crystal  space group  functional  static dielectric constant
Mg2GeSiAs4  I-4  r2SCAN meta-GGA  11.5